DFT results

CsBiF6 (R-3), (11-20) surface, 4.1 Å film / HSE06@PBE / ionization potential: 11.24 eV